DFT results

| formula | theory | remark | hole barrier from the lower sheet into the upper [eV] |
|---|---|---|---|
| bilayer with ZnPS3 on top of SnS | r²SCAN+rVV10 with HSE06 band edges | this method failed a lab check: barrier for holes | 1.69 |